DFT results

Formula  Symmetry  System  Theory  Remark  Log10 of the solubility in Cl atoms per host atom (100 °C)  Log10 of the solubility in Cl atoms per host atom (400 °C)  Log10 of the solubility in Cl atoms per host atom (800 °C)
NbC  Fm-3m  interstitial Cl, Cl takes a site of C and pushes that atom out, under 1 bar each of HCl and H2, if no compound forms  RPBE on rescaled r2SCAN geometries  not checked against measurements; the defect's cell may have distorted, which slightly raises its energy; the small cell strains the interstitial, raising its energy  -110.9  -63.2  -41.0
tetragonal niobium trialuminide (NbAl3)  #139  Cl interstitial (Cl(i)), under 1 bar of Cl2, if no compound forms  r2SCAN  not checked against measurements  -74.7  -43.2  -28.6
W  Pm-3n  interstitial Cl, under 1 bar of Cl2, if no compound forms  r2SCAN  not checked against measurements  -91.5  -53.0  -35.2